Calculated properties

We ran rev-vdW-DF2 on La2PtSe (R-3m) and found that its V/N is 28.7 Å3/atom.